First-principles data

DD-r²SCAN run on β-Si₃N₄, Mn_Si defect, lowest-energy configuration for each charge state (remark: the supercell may bias an open shell's anisotropy; not checked against measurements) finished: algebraically smallest eigenvalue of Pij, the elastic dipole tensor, in the 0 charge state (positive if the crystal expands) = 3.2 eV, intermediate eigenvalue of the elastic dipole tensor in charge state 0 (positive for lattice expansion) = 4.7 eV, elastic dipole tensor, max. principal value (q = 0, > 0 for expansion) = 14.5 eV
rev-vdW-DF2 run on bromine transfer from adsorbed SiH₂Br to the Si-terminated TiSi(210) surface (b < c < a setting) to form adsorbed SiH₂ (remark: this method missed its lab check) finished: activation energy from the adsorbed reactant = 0.05 eV
hybrid DFT (HSE06) run on GaAl₇N₈ (space group Cm), Cr_Ga defect, ordered phase of the alloy (remark: this method missed its lab check on levels) finished: emission FWHM at 300 K for electron capture in charge state +1 = 0.69 eV
r²SCAN+rVV10 run on clean Cu(111), reaction Hf(NMe2)4 → C8H23HfN4* + H* (by C-H scission; Hf(NMe2)4 = tetrakis(dimethylamido)hafnium) at a full inhibitor layer of CF3COOH (bound by CF3COOH → C2O2F3* + ½ H2; 6.1 per nm²), A = 1.48 nm² per cell (remark: not checked against measurements; a higher saddle may lie on the way; a surface atom is drawn up, over an unknown barrier; an unconfirmed saddle; the adsorbed precursor is ionized, so this holds only at about one per cell; the inhibitors move aside, over an unknown barrier) finished: activation energy Ea referenced to the adsorbed state = 3.25 eV
PBE0-D3(BJ)//ωB97X-D3(BJ) run on intermediate of the gas-phase ligand exchange Ni(CH2CHCH2)Cp + Al(CH3)3 → Ni(CH2CHCH2)(CH3) + Al(CH3)2Cp, in the singlet state, with the new bonds and those yet to be cleaved (remark: not checked against measurements) finished: 298 K enthalpy referenced to the isolated reactants = -21.1 kJ/mol
r²SCAN on r²SCAN+rVV10 geometries run on Ru(0001), with a full layer of H in fcc hollows, C atom (bonded to 3 H and N; one of 8 alike) of intact adsorbed Hf(NMe2)4, coverage 0.99 per nm² (remark: partly dissociated, with a bond stretched by over 18%; a bond of the surface opens) finished: ground-state q_Bader(C) = 0.42 e, QTAIM charge of C in the presence of the core hole, including the hole's charge = -0.75 e, screening electrons gained by the adsorbate with the core hole (Bader count, which overstates charge transfer) = 0.48, highest minus lowest initial-state C 1s core-level shift (CLS) among like atoms = 0.43 eV
ωB97M-V/SMD//B3LYP-D4 run on the aqueous cleavage of the Si-N bond of Si(OSiH3)(NH2)2-NHSiH3 (a cluster model of silicon oxynitride) by HF, 3 further explicit waters, etchant at 1 mol/L, associative path (remark: this method missed its lab check) finished: ΔG(separated reactants → reactant complex) at 25 °C = 13.2 kJ/mol, ΔG of TS1 for Si-F bond formation at 25 °C with respect to the separate reactants = 15.4 kJ/mol, G_rel of the 1st intermediate (adduct, T = 25 °C, referenced to separated reactants) = -41.8 kJ/mol, G(TS2) − G(separated reactants) at 25 °C (TS2: Si–O formation + 2 H transfers) = 26.6 kJ/mol, free energy of intermediate 2 (an adduct) with respect to the isolated reactants at 25 °C = -62.1 kJ/mol, G_rel of the 3rd intermediate (adduct, T = 25 °C, zero at isolated reactants) = -21.0 kJ/mol
PBEsol on r²SCAN+rVV10 geometries run on SrTiO₃ (perovskite), (110) film clamped to the lattice of SrRuO3, space group Cc, pseudocubic axes a ≤ b (remark: not checked against measurements; its symmetry isn't settled) finished: ⟨Z*aa⟩ of Sr = 2.54 e, average Z*bb(Sr) = 2.54 e, Born effective charge along c averaged over all Sr ions = 2.55 e, ⟨Z*aa⟩ of Ti = 7.12 e, average Z*bb(Ti) = 7.12 e, Born effective charge along c averaged over all Ti ions = 6.95 e
rev-vdW-DF2 run on SiBr₃N(CH₃)₂ adsorbed on the (10-12) facet of NbSi₂ with Si as the terminating layer finished: ΔE_ZPE,ads = 0.02 eV, net Bader charge of the adsorbate = 0.01 e, change in work function due to adsorption of one adsorbate per 1.53 nm² = -0.69 eV, ω_max of the adsorbate (harmonic) = 3033 cm-1
rev-vdW-DF2 on r²SCAN+rVV10 geometries run on phosphorus-doped oxide (PSG) with 1 P per 8 Si (Si₃₂P₄O₇₄ cell), reaction P-O + NH3 → P-NH2 + H-O of one molecule with one P-O bond, single reaction site picked for a low TS: breaking bond 1.58 Å, first shell of attacked P 4 O, first shell of leaving O 2 P, angle at leaving atom 132° (remark: barely checked against measurements; the glass is a bond-switching model; probably about 0.2 eV too low, to judge by coupled cluster on molecules) finished: energy of the activated complex relative to the free gas and the bare glass = 1.15 eV
r²SCAN+rVV10 run on clean W(110), reaction HfCp2Me2 → Hf(C5H5)2Me* + Me* (HfCp2Me2 = bis(cyclopentadienyl)dimethylhafnium) at a full inhibitor layer of (dimethylamino)trimethylsilane (bound by SiMe3(NMe2) → SiC5H14N* + ½ H2; 2.0 per nm²), A = 1.48 nm² per cell (remark: the inhibitors move aside, over an unknown barrier) finished: reacting Hf-C distance at the transition state = 3.14 Å, reacting C-W distance at the transition state = 3.30 Å
optB88-vdW//r²SCAN+rVV10 run on amorphous Al₂O₃ surface with an OH density of 7.2 nm⁻², reaction EtSH → SEt* + H* (by S-H scission; EtSH = ethanethiol), A = 1.11 nm² per cell (remark: not checked against measurements; one patch of a glass that a learned potential made; the slab has a lower form) finished: reaction energy with the products still adsorbed, referenced to the separated reactants = -0.28 eV
PBEsol on HSE06 geometries run on HfO2/SiO2 on Si(001) (model 2), Si dangling bond (backed by three Si) (charge 0; spin moment 1 μB; 0.6 Å into the Si from the Si/SiO2 interface at the channel's lower face; nearest its centre are Si at 0.0 Å, Si at 2.3 Å and Si at 2.3 Å) in a stack (remark: atoms' shifts narrowly missed their lab check; one small model of the interface) finished: initial-state O 1s BE with the defect minus that without it, for one atom 4.2 Å from the defect center = 0.00 eV
B3LYP-D4/C-PCM run on the third intermediate in the aqueous cleavage of the Si-N bond of Si(NH2)3-NHSi(OH)3 (a cluster model of silicon nitride) by OH⁻, 3 further explicit waters, etchant at 1 mol/L, associative path; at this point: adduct finished: length of the Si–N bond to the leaving group = 1.958 Å, Si-O bond length (entering group) = 1.668 Å, angle between the newly formed bond and the leaving-group bond = 92 °
DFT-PBEsol run on Al adatom on the (210) surface of fcc Al, surface reconstruction not considered (remark: not checked against measurements; this ideal face wouldn't be stable in equilibrium) finished: E_form vs. bulk = 0.00 eV
optB88-vdW//r²SCAN+rVV10 run on amorphous HfO₂ surface with an OH density of 6.7 nm⁻², reaction Hf(NMe2)4 → HfC8H24N4(H)* (in which the surface's O-H bond parts, with what it took from the surface in brackets; Hf(NMe2)4 = tetrakis(dimethylamido)hafnium) at a full inhibitor layer of bis(dimethylamino)dimethylsilane (bound by SiMe2(NMe2)2 + H* → SiC4H12N* + C2H7N; 1.7 per nm²), less one molecule per cell,, A = 1.19 nm² per cell (remark: not checked against measurements; one patch of a glass that a learned potential made; other bonds change too) finished: saddle-point energy relative to the isolated reactants = -1.58 eV, change in transition-state energy on inhibition, inhibited minus uninhibited, most favourable site on each surface = 0.70 eV, reaction energy with the products still adsorbed, referenced to the separated reactants = -3.30 eV
rev-vdW-DF2 run on CH₃CH₂NHCH₃* → CH₃NHCH₂CH₂* + H* on Ni/Si-terminated NiSi(111) (remark: this method missed its lab check) finished: activation energy from the adsorbed reactant = 1.39 eV, transition-state energy referenced to the vapor-phase reactant = -0.19 eV
r²SCAN-D4//ωB97X-D3(BJ) run on gas-phase dissociative ionization e⁻ + Rh(acac)(C4H6) → Rh(C4H6) + acac⁺ (rearranged) + 2 e⁻, acac: acetylacetonato, ligand: butadiene (remark: not checked against measurements) finished: thermodynamic threshold (T = 0 K) = 12.97 eV
DFT-PBEsol run on Ruddlesden-Popper form of Sr₅Ti₄O₁₃, stress-free, space group Ccc2, the ideal Ruddlesden-Popper cell's axes a ≤ b (remark: the same calculation in r2SCAN+rVV10 missed its lab check; functionals disagree on whether it's polar; the soft mode is very sensitive to the pseudopotentials; the cell is polar, so this may be a frozen ferroelectric's response) finished: soft-mode frequency (E ∥ a) = 27 cm-1, polar soft-mode frequency ωSM along b = 27 cm-1, soft phonon frequency for polarization along c = 169 cm-1, soft-mode fraction of the ionic dielectric constant along a = 0.68, relative contribution of the soft mode to the lattice dielectric constant along b = 0.68, proportion of the ionic dielectric response along c arising from the soft phonon = 0.20
ωB97M-V//ωB97X-D3(BJ) run on the gas-phase dissociative ionization e⁻ + Mo(NtBu)F → MoF + NtBu⁺ (rearranged) + 2 e⁻ (remark: not checked against measurements) finished: thermodynamic threshold (T = 0 K) = 10.67 eV
RPBE ΔSCF on r²SCAN+rVV10 geometries run on Ir(111)-(2×2)-O (θ = 1/4, fcc sites), surface Ir atom (bonded to 9 Ir, and to C of the adsorbate; 1.1 Å below the adsorbate-free surface's top heavy atom) beside intact adsorbed CF, coverage = 0.98/nm2 (remark: its lab check passed, but had no case like this; at best metastable, as a reacted form is lower; a bond of the surface opens) finished: BE(Ir 4f7/2) relative to the Fermi edge with single-line experimental calibration = 60.60 eV, ΔBE(Ir 4f7/2) vs. the substrate peak = -0.20 eV
harmonic transition-state theory on rev-vdW-DF2 run on the reaction SiCH3* → CH3* + Si* on Si-terminated ZrSi2(021) (axes c < a < b) (remark: this method missed its lab check on barriers) finished: 200 °C forward rate constant, log10(k/s⁻¹) = -5.3, 300 °C forward rate constant, log10(k/s⁻¹) = -2.2, 400 °C forward rate constant, log10(k/s⁻¹) = -0.1, log10 of the backward rate constant in site⁻¹ s⁻¹ at 300 °C and unit coverages = -3.6
ωB97M-V without VV10//ωB97X-D3(BJ) run on gaseous SeH(OEt), name: ethoxohydridoselenium (remark: not checked against measurements) finished: mean static electronic polarizability ⟨α⟩ = 9.04 Å^3
DFT (r2SCAN) run on substitutional hydrogen on an oxygen site, H_O, in amorphous indium gallium zinc oxide (In:Ga:Zn = 3:2:1), charge state 0, H bonded to two Zn atoms (1.74 and 1.80 Å), closest O 2.55 Å away from H (remark: a learned potential made the glass) finished: Bader atomic charge of H = -0.44 e
RPBE run on N solute diffusion along the fcc-Rh Σ7 (321)/[-111] symmetric tilt GB (remark: the same calculation in r2SCAN missed its lab check) finished: diffusion barrier of interstitial N along [-111] = 0.69 eV, diffusion barrier of interstitial N along [1-45] = 0.83 eV
DFT (r2SCAN) run on CuAl₂ (space group I4/mcm), Sn_Al defect, element-rich limits at μi = μi(pure element) or where a vacancy formation energy reaches zero, other compounds neglected (remark: not checked against measurements) finished: E_sol(Sn), Cu-rich, μ_Sn = E_bulk(Sn) = 0.46 eV, E_sol(Sn), Al-rich, μ_Sn = E_bulk(Sn) = 0.70 eV
DFT (r2SCAN) run on amorphous InGaZnO₄ cooled from the melt at 3 K/ps, In atom (bonded to 6 O; 3.97 Å from the defect) at interstitial H (charge -1; as H on metal; nearest metals Zn at 1.6 Å, Zn at 1.8 Å, Ga at 2.8 Å, Ga at 3.0 Å and In at 3.1 Å) (remark: not checked against measurements; a learned potential made the glass; usually not the lowest form at this charge; without the cell's charged background, about 0.2 eV higher per unit of positive charge; with the core hole its sign may differ) finished: In 1s binding energy shift in the initial-state approximation, relative to the In mean in the pristine film = 0.03 eV, defect-induced initial-state shift in the In 1s binding energy of the same atom = -0.06 eV
DFT (r2SCAN) run on MgO (space group Fm-3m), N on O's site, charge -1, atom: O with 6 Mg at 2.06 to 2.14 Å, 3.0 Å from the defect finished: O Bader charge q (ground state) = -1.67 e, defect-induced change in the Bader charge on oxygen = 0.00 e
LAK on r²SCAN geometries run on a-In–Ga–Zn–O with cation ratio In:Ga:Zn = 1:3:2, O atom (bonded to 2 Ga and 1 Zn; 3.10 Å from the defect) at an O vacancy holding one H (charge +1; as H on metal; the missing O was bonded to 2 Ga and 1 Zn; nearest metals Ga at 2.0 Å, Ga at 2.0 Å, Zn at 2.9 Å, Ga at 3.2 Å and Ga at 3.3 Å) (remark: such values missed their lab check; a learned potential made the glass) finished: nuclear quadrupole coupling constant C_Q of ¹⁷O = 4.95 MHz
rev-vdW-DF2 run on (101) surface of α-cristobalite SiO₂ with 4.9 NH₂ groups per nm², band of the Si-N stretch of NH2 bonded to Si (mixed with the motion of the slab's own bonds; one mode per cell) at the reacting site after the step N-H* + Hf(NEtMe)4 → N-Hf(NEtMe)3* + HNEtMe, in-plane cell area of 1.6 nm² (remark: one of several forms of this termination; the product may have lower forms) finished: d_avg of the bonds involved in the stretching mode = 1.695 Å
rev-vdW-DF2 run on solid In2(C6H12NO)2(Me)4 (C6H12NO has SMILES CC([O-])=NC(C)(C)C), molecular crystal, space group P-1, hypothetical packing copied from the Al analogue finished: mean r(In–N) = 2.358 Å, mean r(In–O) = 2.348 Å, mean r(In–C) = 2.166 Å, minimum intermolecular H–H distance = 2.15 Å, shortest intermolecular C···H distance = 2.75 Å, minimum intermolecular C–C distance = 3.62 Å
HSE06 on r²SCAN geometries run on amorphous In-Ga-Zn oxide (In:Ga:Zn = 4:2:3), O atom (bonded to 1 In and 2 Ga; to 2 In and 2 Ga without the defect; 3.02 Å from the defect) at an O vacancy holding one H (charge +1; as H on metal; the missing O was bonded to 2 In and 1 Ga; nearest metals Ga at 1.7 Å, In at 2.2 Å, In at 2.3 Å, Zn at 2.7 Å and Zn at 3.5 Å) (remark: such values missed their lab check; a learned potential made the glass) finished: nuclear quadrupole coupling constant C_Q of ¹⁷O = 6.34 MHz